Calculated properties

* triclinic Sn5CdO6 [#1], Tl_Sn (site 3 of 5), 1 in 15: HSE06+D3(BJ) computed largest eigenvalue gap in the neighborhood of the Fermi level 0.739 eV, computed occupied-unoccupied gap 0.000 eV
* monoclinic Hf2TeS3Cl4 [#8]: HSE06+D3(BJ) reflectance (589 nm) 18.55 %, n(589 nm) 2.513, imaginary refractive index (589 nm) 0.000, n(193 nm) 2.006, imaginary refractive index (193 nm) 1.177
* Ca3Mg2Al7 [C2/m]: HSE03 N(E) within ~0.4 eV of EF 0.368 states/eV per atom
* tetragonal PdRuZr2(110) [#123], 4.6 Å film: PBEsol N(E) within ~0.2 eV of EF 0.700 states/eV per atom
* Si2Te3 [P-31m], sheet, 2 layers: LDA electron work function 4.84 eV
* Ag2GeS2Se [Cmc21], (110) surface, 12.0 Å film: PET-OMat-S (machine-learned potential) surface energy σ 0.21 J m⁻²
* Ni8In [I4/mmm], (100) surface, 7.6 Å film: BEEF-vdW electron work function 4.60 eV
* tetragonal PbPd2La2 [#127], Sn_Pb, 1 in 6: rev-vdW-DF2 (remark: doubtful: it includes the strain energy of another functional's geometry) ΔE_sub -0.40 eV
* tetragonal Nb2TaGe2(100) [#127], 6.8 Å film: PBEsol N(E) within ~0.2 eV of EF 0.971 states/eV per atom
* rhombohedral InHf2N(11-20) [#160], 9.6 Å film: TASK electron work function 3.00 eV
* tetragonal ZnAgPO4 [#82]: HSE06 computed band-gap energy 3.80 eV
* tetragonal ReRa2AgS2O4 [#139]: PBEsol heat of formation -1.52 eV per atom
* orthorhombic ErSeO3Cl(010) [#62], 6.9 Å film: HSEsol ionization energy 8.28 eV
* YCuS2 [P212121], (001) surface, 12.4 Å film: LDA (remark: doubtful: it includes the strain energy of another functional's geometry) surface energy σ 0.84 J m⁻²
* tetragonal Y3Te2Se(110) [#139], 8.9 Å film: HSE06 electron work function 2.55 eV
* Mg3Ga2Al [Ibam], (010) surface, 14.2 Å film: r2SCAN (remark: doubtful) electron work function 3.49 eV